Simulation summary

Within HSE, monoclinic Sn₃Pd₇ (C2/m) is found to have an atomic volume of 16.5 A^3/atom.

triclinic SnHgCd₂Te₄ (P1) was studied in LDA, where its atomic volume equals 31.8 A^3/atom.